Calculated properties

Q: What does LC-ωPBE-D3(BJ)/SMD//B3LYP-D4 with no outer waters give for the aqueous conversion of [In(C2H4NO2)(H2O)4]²⁺ (octahedral, singlet, ligand bound by 1 amine N and 1 carboxyl O) to [In(C2H4NO2)(H2O)5]²⁺ (capped trigonal prismatic, singlet, ligand bound by 1 amine N and 1 carboxyl O) (balanced by liquid water; ligand, in any protonation state: glycinate) (remark: not checked against measurements)?
A: The standard-state Gibbs free energy change (25 °C) is 24.0 kJ mol⁻¹.

Q: What does LC-ωPBE-D3(BJ)/SMD//B3LYP-D4 with no outer waters give for the aqueous conversion of [Cd(NO3)(OH)(H2O)4] (distorted octahedral, singlet, ligand bound by 1 O) to [Cd(NO3)(OH)(H2O)2] (trigonal bipyramidal, singlet, ligand bound by 2 O) (balanced by liquid water; ligand, in any protonation state: nitrate) (remark: not checked against measurements)?
A: The standard-state Gibbs free energy change (25 °C) is -21.8 kJ mol⁻¹.

Task: estimate the r2SCAN-D4/SMD//B3LYP-D4 with no outer waters result for the [HfF$_{2}$(OH)$_{3}$(H$_{2}$O)]⁻(aq) → [HfF$_{2}$(OH)$_{3}$]⁻(aq) step (octahedral → TBP, both in the singlet state) (balanced by liquid water) (remark: not checked against measurements).
Answer: standard-state Gibbs free energy change (25 °C) 9.3 kJ mol⁻¹

Q: What does r2SCAN-D4/SMD//B3LYP-D4 with no outer waters give for the aqueous conversion of [Zn(C2H3O2)(OH)(H2O)3] (trigonal bipyramidal, singlet, ligand bound by 1 carboxyl O) to [Zn(C2H3O2)(OH)(H2O)2] (tetrahedral, singlet, ligand bound by 1 carboxyl O) (balanced by liquid water; ligand, in any protonation state: acetate) (remark: not checked against measurements)?
A: The standard-state Gibbs free energy change (25 °C) is -4.5 kJ mol⁻¹.

Q: What does ωB97M-V/SMD//B3LYP-D4 with no outer waters give for the aqueous conversion of [CdF2(H2O)4] (distorted octahedral, singlet) to [CdF2(H2O)3] (trigonal bipyramidal, singlet) (balanced by liquid water) (remark: not checked against measurements)?
A: The standard-state Gibbs free energy change (25 °C) is -3.3 kJ mol⁻¹.

Task: estimate the PBE0-D3(BJ)/SMD//B3LYP-D4 with no outer waters result for the aqueous conversion of [Ru(C2H3O2)2(H2O)4]⁺ (octahedral, doublet, ligand bound by 2 carboxyl O) to [Ru(C2H3O2)(C2H4O2)(OH)(H2O)3]⁺ (octahedral, doublet, ligand bound by 2 carboxyl O, protonated at carboxyl O) (balanced by liquid water; ligand, in any protonation state: acetate) (remark: not checked against measurements).
Answer: standard-state Gibbs free energy change (25 °C) 0.9 kJ mol⁻¹

Q: What does ωB97M-V/SMD//B3LYP-D4 with 12 explicit outer waters and a learned potential's vibrations give for the aqueous conversion of [Ge(C6H4O7)(OH)2(H2O)]²⁻ (octahedral, singlet, ligand bound by 1 alcohol O and 2 carboxyl O) to [Ge(C6H5O7)(OH)3]²⁻ (octahedral, singlet, ligand bound by 1 alcohol O and 2 carboxyl O, protonated at carboxyl O) (balanced by liquid water; ligand, in any protonation state: citrate) (remark: not checked against measurements; unsure by about 10 kJ/mol)?
A: The standard-state Gibbs free energy change (25 °C) is 0.0 kJ mol⁻¹.

Task: estimate the r2SCAN-D4/SMD//B3LYP-D4 with no outer waters result for the aqueous conversion of [Ni(C2H4O7P2)(H2O)4]²⁻ (octahedral, triplet, ligand bound by 2 phosphoryl O, protonated at alcohol O) to [Ni(C2H4O7P2)(H2O)3]²⁻ (square pyramidal, triplet, ligand bound by 2 phosphoryl O, protonated at alcohol O) (balanced by liquid water; ligand, in any protonation state: 1-hydroxyethane-1,1-diphosphonate) (remark: not checked against measurements).
Answer: standard-state Gibbs free energy change (25 °C) 22.2 kJ mol⁻¹

Task: estimate the LC-ωPBE-D3(BJ)/SMD//B3LYP-D4 with no outer waters result for the aqueous conversion of [Zn(CH2N5)(OH)(H2O)2] (distorted tetrahedral, singlet, ligand bound by 1 ring N) to [Zn(CH3N5)(OH)2(H2O)] (tetrahedral, singlet, ligand bound by 1 ring N, protonated at ring N) (balanced by liquid water; ligand, in any protonation state: 5-aminotetrazolate) (remark: not checked against measurements).
Answer: standard-state Gibbs free energy change (25 °C) 9.4 kJ mol⁻¹

Q: What does r2SCAN-D4/SMD//B3LYP-D4 with no outer waters give for the aqueous conversion of [Ca(OH)2(H2O)6] (distorted dodecahedral, singlet) to [Ca(OH)2(H2O)4] (octahedral, singlet) (balanced by liquid water) (remark: not checked against measurements)?
A: The standard-state Gibbs free energy change (25 °C) is 14.2 kJ mol⁻¹.

Task: estimate the r2SCAN-D4/SMD//B3LYP-D4 with no outer waters result for the aqueous conversion of [Ru(OH)5(H2O)]⁻ (octahedral, triplet) to [Ru(OH)5]⁻ (trigonal bipyramidal, singlet) (balanced by liquid water) (remark: not checked against measurements).
Answer: standard-state Gibbs free energy change (25 °C) 32.0 kJ mol⁻¹

Task: estimate the PBE0-D3(BJ)/SMD//B3LYP-D4 with no outer waters result for the aqueous conversion of [NbOCl(OH)3(H2O)]⁻ (distorted octahedral, singlet) to [NbOCl(OH)3]⁻ (square pyramidal, singlet) (balanced by liquid water) (remark: not checked against measurements).
Answer: standard-state Gibbs free energy change (25 °C) -6.3 kJ mol⁻¹